Calculated properties

formula; space group; case; theory; remark; result
CHC(O)CHCC* dissociation to CHCCHCC* + O* on the RuAl(110) surface exposing both Al and Ru; -; -; rev-vdW-DF2; this method missed its lab check; ETS − EIS, with the adsorbed reactant as initial state 0.69 eV
pristine tantalum (110) substrate; -; "C atom (in C5H5; bonded to H and 2 C, and to 2 Ta of the surface; one of 4 alike) of the adsorbed product of the step RuCp2 → Ru(C5H5)* + C5H5*, surface coverage 0.81 nm⁻²"; r2SCAN ΔSCF on r2SCAN+rVV10 geometries; "not checked against measurements; the product may have lower forms"; "C 1s core-level shift relative to C bonded to H, 2 C and Ru in gas-phase RuCp2 (adsorbate-free surface's work function added) -1.13 eV; initial-state part of the C 1s shift (relative to C bonded to H, 2 C and Ru in gaseous RuCp2, after adding the adsorbate-free surface's work function) 1.42 eV; final-state (screening) part of the C 1s shift (relative to C bonded to H, 2 C and Ru in gaseous RuCp2, after adding the adsorbate-free surface's work function) -2.55 eV"
diamond cubic Si; Fd-3m; Al on Si's site next to B on Si's site, net spin 0 μB at charge 0 and 1 μB at charge -1; HISS; "from an extrapolated curve; such barriers missed their lab check, and real ones can be far lower"; ΔEb for hole capture, q = -1 (classical, from potential energy curves along the configuration coordinate) 0.00 eV
single Cl atom on a freestanding 1H-MoS2 monolayer with one S vacancy in the top surface; -; landing geometry for approach from above; RPBE-D3(0) on r2SCAN+rVV10 geometries; -; total magnetic moment μ_tot (spin contribution) 1 μB
the reaction SiH3CH3* → CH3* + SiH3* on Si-terminated tetragonal MoSi2(112) precovered with 4.0 PF3 per nm²; -; 1.24 nm² cell; harmonic transition-state theory on optB88-vdW//rev-vdW-DF2; "the same calculation in rev-vdW-DF2 missed its lab check on clean surfaces' barriers; the surface itself rearranges; the layer rearranges into a lower form than its reference; the layer has a lower arrangement that the search missed; counts from the reactant's rearranged layer; the top may be too high, as its layer is in a higher form than the reactant's; the search may have missed a lower arrangement of the layer; only an estimate, as no saddle converged"; "log10 of the forward rate constant in s⁻¹ at 200 °C -11.6; log10 of the forward rate constant in s⁻¹ at 300 °C -7.5; log10 of the forward rate constant in s⁻¹ at 400 °C -4.7"
amorphous InGaO_x (In/Ga = 1/5); -; "Ga atom (bonded to 5 O; to 4 O without the defect; 3.85 Å from the defect) at an O vacancy (charge +2; the missing O was bonded to 2 In and 2 Ga; nearest metals Ga at 1.7 Å, Ga at 2.2 Å, In at 2.5 Å, In at 2.9 Å and Ga at 3.1 Å)"; LAK on r2SCAN geometries; "such values missed their lab check; a learned potential made the glass; includes a lasting rearrangement of the glass; the sign means little, as η is near 1"; C_Q(⁷¹Ga) 24.5 MHz
single Y atom on suspended graphene with a hexavacancy (one C6 ring missing) whose 6 rim atoms are each saturated with one F; -; -; HSE06+rVV10 on r2SCAN+rVV10 geometries; "not checked against measurements; a trap on the path costs more to leave; leaving the opening costs more"; trans-sheet penetration energy barrier measured from the as-landed position 0.47 eV
added Co atom in a-As2Se3; -; total charge 0, sample mean over the set of cells; PBEsol on r2SCAN geometries; "not checked against measurements; a learned potential made the glass; the guest binds to a flaw of the glass in some cells; a lower path may be missing"; activation barrier for moving 10 Å from the ground-state site 1.55 eV
gold; #225; vacancy-assisted K migration, Au-site substitutional–vacancy pair, vacancy also on the Au site; r²SCAN; -; "Bader charge on K at the saddle point 0.70 e; local magnetic moment on K in the transition state 0 μB; relaxation volume ΔV_rel at the transition state 7.9 Å³; nearest potassium-gold distance at the transition state 2.97 Å"
Al7BN8; Cm; interstitial K, an ordered alloy; r²SCAN; "the guest may have taken a host atom's site; this charge state isn't settled"; "r_min(K–N), charge state q = -1 2.38 Å; r_min(K–N), charge state q = -3 2.36 Å"
reaction SiH2C(CH3)(NCH3)2* → Me-amd* + SiH2* on Ni/Si-terminated NiSi(010) (axes b < a < c); -; Me-amd: N,N'-dimethylacetamidinate; harmonic transition-state theory on r2SCAN+rVV10//rev-vdW-DF2; the same calculation in rev-vdW-DF2 missed its lab check on barriers; "log10 of the forward rate constant in s⁻¹ at 200 °C 9.2; log10 of the forward rate constant in s⁻¹ at 300 °C 9.9; log10 of the forward rate constant in s⁻¹ at 400 °C 10.4; common logarithm of the rate constant of the back reaction in s⁻¹ per site, at 300 °C and unit coverages -0.2"
α-cristobalite SiO2(101) with 4.9 single silanols per nm²; -; "band of the Si-O stretch of OH bonded to Si (mixed with the bend of OH bonded to Si; motion of the slab's own bonds; 6 modes per cell) at the reacting site before the step O-H* + SiMe2(NMe2)2 → O-SiMe2(NMe2)* + HNMe2, 1.6 nm² cell"; rev-vdW-DF2; not checked against measurements; IIR per cell (E ⊥ surface) 400 km/mol
clean monoclinic ZrO2(-111) surface; -; "surface Zr atom (bonded to 6 O, and to C of the adsorbate; 0.9 Å below the adsorbate-free surface's top heavy atom) beside intact adsorbed GaEt3, surface coverage 0.75 nm⁻²"; PBEsol ΔSCF on r2SCAN+rVV10 geometries; "its lab check passed, but had no case like this; less sure for a transition metal in a compound"; Zr 3d5/2 BE shift from the substrate signal -0.02 eV
CH3C(CH2)OH(ads) → CH3C(CH2)O(ads) + H(ads) on the Pt(111) surface; -; -; r2SCAN+rVV10//rev-vdW-DF2; not checked against measurements; ΔrE for separately adsorbed species 0.02 eV
reaction Sc(MeCp)3* → Sc(MeCp)2* + (MeCp)* on Al/Sc-terminated Al3Sc(111) precovered with 6.9 H per nm²; -; slab area 2.03 × 10⁻¹⁴ cm² per cell; harmonic transition-state theory on r2SCAN+rVV10//rev-vdW-DF2; "the same calculation in rev-vdW-DF2 missed its lab check on clean surfaces' barriers; the barrier may be too high, as the path starts above the reactants' lowest state; the surface itself rearranges; the search may have missed a lower arrangement of the layer; any barrier to entering the layer is left out; no saddle was found on the path; may be too fast, as any rise to the separated fragments isn't counted"; log10 of the reactive sticking coefficient at 300 °C, neglecting site blocking by the layer -1.4
CHCCHCHCCH_ads on rhodium (100); -; -; detailed balance with unit sticking on r2SCAN+rVV10//rev-vdW-DF2; the same calculation in rev-vdW-DF2 missed its lab check on binding energies; "log₁₀ of the desorption rate coefficient in s⁻¹ at 200 °C -57.6; log₁₀ of the desorption rate coefficient in s⁻¹ at 300 °C -43.9; log₁₀ of the desorption rate coefficient in s⁻¹ at 400 °C -34.3"
wurtzite-structure AlN with 6.25% cation-site occupancy by hafnium and 2.08% charge-compensating metal-site vacancies; -; (0001) film under +2% biaxial strain, one quasirandom Al44Hf3N48 supercell, lowest of the unconstrained polarization-reversal paths found, 48 f.u. reversed; HSE06 on r2SCAN+rVV10 geometries; -; theoretical Eg (at the transition state) 3.69 eV
one He atom on free-standing graphene with a 16-atom hole (four rings, fused as in pyrene) whose 10 rim atoms are replaced by O; -; -; HSE06-D3(BJ) on r2SCAN+rVV10 geometries; r2SCAN+rVV10 missed its lab check on the few such cases measured; energy of physisorption (negative if energetically favourable) -0.015 eV
gas-phase oxygen transfer Rh(Me-amd)(CO)2 + N2O → RhO(Me-amd)(CO)2 + N2; -; Me-amd: N,N'-dimethylacetamidinate; PBE0-D3(BJ)//ωB97X-D3(BJ); "the same calculation in ωB97M-V missed its lab check on activation energies; part of the path wasn't followed, so the barrier may be higher; a far lower saddle may exist"; enthalpy of activation at 298 K (singlet pathway, from separated reactants) 191.6 kJ mol⁻¹
diamond-cubic Ge; Fd-3m; As on Ge's site next to a vacancy of Ge, net spin 1 μB at charge -2 and 0 μB at charge -3; DD-r2SCAN; "less sure for a partly filled level; depends on the cell's size; such values missed their lab check"; "structural relaxation energy of the q = -2 state from the atomic positions of the q = -3 state 0.04 eV; Huang–Rhys factor S for relaxation in charge state -2 from the geometry of charge state -3 3.4; effective mode energy in charge state -2, one-dimensional -2/-3 configuration coordinate 13 meV; structural relaxation energy of the q = -3 state from the atomic positions of the q = -2 state 0.05 eV; Huang–Rhys factor S for relaxation in charge state -3 from the geometry of charge state -2 3.7; effective mode energy in charge state -3, one-dimensional -2/-3 configuration coordinate 14 meV"
amorphous InZnO_x (In/Zn = 5/1); -; "In atom (neighbours O at 2.05, 2.12, 2.15, 2.15, 2.25 and 2.28 Å; nearest metal Zn at 3.18 Å), no defects, quench #6"; LAK ΔSCF on r2SCAN geometries; "not checked against measurements; a learned potential made the glass"; In 3d core-level binding energy shift relative to the In average in the defect-free film -0.34 eV
AlH2I adsorbed on Al-terminated D023-ZrAl3(110); -; -; r2SCAN+rVV10//rev-vdW-DF2; the same calculation in rev-vdW-DF2 missed its lab check on binding energies; "G_ads (harmonic), 10 Pa, 200 °C -1.20 eV; G_ads (harmonic), 10 Pa, 300 °C -0.93 eV; G_ads (harmonic), 10 Pa, 400 °C -0.66 eV"
amorphous In-Ga-Zn oxide (In:Ga:Zn = 1:4:1); -; "In atom (bonded to 5 O; to 6 O without the defect; 3.09 Å from the defect) at interstitial H (charge -1; as a hydroxyl; nearest metals Zn at 2.4 Å, Ga at 2.5 Å, Zn at 2.6 Å, Ga at 2.6 Å and In at 3.1 Å)"; r²SCAN; "not checked against measurements; a learned potential made the glass; metals trap two of the electrons, and in HSE06 such forms are almost never as stable as charge +1; includes a lasting rearrangement of the glass; without the cell's charged background, about 0.2 eV higher per unit of positive charge; with the core hole its sign may differ"; "initial-state In 1s core-level shift (CLS) from the mean In binding energy in the defect-free film -0.09 eV; initial-state In 1s core-level binding energy shift relative to the same atom in the defect-free structure 0.46 eV"
gaseous Bi(OMe)2; -; name: dimethoxobismuth; G0W0@ωB97X-D3(BJ)//ωB97X-D3(BJ); not checked against measurements; "negative of the energy of occupied level 13 relative to vacuum, counted from the highest, degenerate levels grouped 18.3 eV; negative of the energy of occupied level 14 relative to vacuum, counted from the highest, degenerate levels grouped 18.9 eV; negative of the energy of occupied level 15 relative to vacuum, counted from the highest, degenerate levels grouped 21.7 eV; negative of the energy of occupied level 16 relative to vacuum, counted from the highest, degenerate levels grouped 22.0 eV; negative of the energy of occupied level 17 relative to vacuum, counted from the highest, degenerate levels grouped 29.8 eV"
hydrogen interstitial (H_i) in amorphous In-Sb oxide with In:Sb = 5:1; -; charge -1, H coordinated to Sb at 1.76 Å, nearest-neighbour O of H at 2.39 Å; r²SCAN; "a learned potential made the glass; this method's wavenumbers just missed their lab check"; "highest harmonic wavenumber of H 1712 1/cm; Bader charge of H -0.43 e"
wurtzite gallium nitride; #186; complex formed by a N monovacancy and substitutional Zn on the Ga site, total magnetic moment 1 μB for q = +1 and 0 μB for q = 0; r²SCAN; "one charge is never the lowest (negative U); from an extrapolated curve; such values missed their lab check"; "structural relaxation energy of the q = +1 state from the atomic positions of the q = 0 state 0.72 eV; Huang–Rhys factor S for relaxation in charge state +1 from the geometry of charge state 0 30"
gas-phase ligand-exchange reaction Hf(CH3O)4 + SiH2Cl2 → Hf(CH3O)3Cl + SiH2ClOCH3; -; -; PW6B95-D3(BJ)//ωB97X-D3(BJ); not checked against measurements; ΔH_rxn at 298 K -50.8 kJ mol⁻¹
clean AlN(10-10) slab; -; "C atom (in C10H24N3W; bonded to N and 3 C; one of 2 alike) of reacted W(NtBu)2(NMe2)2 (split into C10H24N3W (on Al and N) and C2H6N (on Al)), surface coverage 0.59 nm⁻²"; PBEsol ΔSCF on r2SCAN+rVV10 geometries; "not checked against measurements; other products may be lower"; core-level C 1s binding-energy shift (relative to C bonded to N and 3 C in gaseous W(NtBu)2(NMe2)2) 0.23 eV
fluorinated (001)-oriented m-HfO2 slab with 7.6 bridge-bonded F atoms per nm²; -; "Si atom (in F3Si; bonded to 3 F, and to O of the surface) of reacted SiF4 (split into F3Si (on Hf and O) and F (on Hf)), surface coverage 0.95 nm⁻²"; PBEsol ΔSCF on r2SCAN+rVV10 geometries; "its lab check passed, but had no case like this; one of several forms of this termination; the surface is metastable, as it has a lower form; other products may be lower"; Si 2p3/2 binding energy (referenced to the vacuum level of the adsorbate-free surface, calibrated to one measured line) 110.00 eV
gas-phase protolysis WH2Cp2 + CH3CH(CH3)OH → WH(CH3CH(CH3)O)Cp2 + H2; -; -; PBE0-D3(BJ)//ωB97X-D3(BJ); the same calculation in ωB97M-V missed its lab check on activation energies; enthalpy of activation at 298 K (singlet pathway, from separated reactants) 222.7 kJ mol⁻¹
titanium aluminide; #123; unsupported (110) film with a thickness of 1.27 nm, made, hkl in the 4-atom cell basis, number of atomic layers = 9, both surfaces terminated by Al; PBEsol on rescaled r2SCAN geometries; a lower magnetic state may have been missed; DOS at EF 0.819 states/(eV atom)
uncoated rutile-phase SnO2(110); -; ordered monolayer of the sulfonic acid C6H6O3S (R-SO3H → RSO3* + H*, R = phenyl, H* on a surface anion), 3.11 molecules per square nanometre, with 2 in the computational cell; rev-vdW-DF2; sensitive to the slab's thickness; "mean molecule–substrate bond count 1.5 per molecule; mean bonding distance between oxygen in the molecule and tin in the surface 2.16 Å"